According to r2SCAN+D3(BJ), Re2Mo2S5TeSe2 (Pm, #6) (uniaxially strained by +1.5% along [100], zero transverse strain) has a density of states within about 0.4 eV of the Fermi level of 0.416 states/eV per atom, an energy relative to the unstrained cell of 1.990 meV/atom and a uniaxial stress, positive in tension of 2.001 GPa.
According to AK13, ZrCaN2O8 (P-3, #147) (remark: doubtful) has a mean electron effective mass of 4.18 m_e.
At the DFT-PBEsol level, AlHf7C2N2 (Pmm2, #25) (biaxially strained by +3% in the (001) plane, cell otherwise fixed) shows a density of states within about 0.4 eV of the Fermi level of 0.503 states/eV per atom, an energy relative to the unstrained cell of 38.39 meV/atom and a mean in-plane stress, positive in tension of 12.75 GPa.
At the DFT-r2SCAN level, InFeRuNb (F-43m, #216) (-1.5% (001) biaxial strain) shows an energy relative to the unstrained cell of 7.935 meV/atom and a mean in-plane stress, positive in tension of -5.625 GPa.